Computed values

PET-OMat-S (machine-learned potential) predicts that orthorhombic yttrium zirconium bismuth antimonide Y2Zr2BiSb in #63 has a formation enthalpy of -0.70 eV atom⁻¹.